Simulation summary

formula	system	theory	remark	potential energy change at 170.4 fs [eV]	potential energy change at 211 fs [eV]
bare m-HfO$_2$($\bar{1}$11) surface	one impact of a neutral 25 eV Ar atom, θ = 75°, impact parameters 1.67 Å to Hf at 0.9 Å below the top and 1.94 Å to O at 0.4 Å below the top, T = 0 K, depth z positive into the slab from the highest host atom, z < 0 above it	r2SCAN molecular dynamics	the total energy wasn't well conserved; one trajectory, not a mean	0.88	0.93